Calculated properties

According to r²SCAN, SrCu2SiS3Se (P1) (under biaxial strain of -0.8% in the (001) plane) has a static ε_r of 10.8.
At the LDA level, YScV2O8 (I-4) shows a static ε_r of 20.1.
At the r²SCAN+D3(BJ)-ATM level, LuGaF6 (R-3) shows a static ε_r of 6.5.
At the r²SCAN level, CsRbBr2 (P-6m2) (SL with (m, n) = (1, 1)) shows a static ε_r of 5.0.
According to PBEsol, NaIrSSe (R3m) (remark: doubtful) has a static ε_r of 14.9.
At the PBEsol level, Cd4ZnS5 (R3m) (remark: doubtful) shows a static ε_r of 9.9.
At the PBEsol level, HgHfF6 (R-3) shows a static ε_r of 7.6.
According to PBEsol, LiNbO3-type ZnSnO3 (R3c) (+3% uniaxial strain along [1-100]) (remark: doubtful) has a static ε_r of 17.6.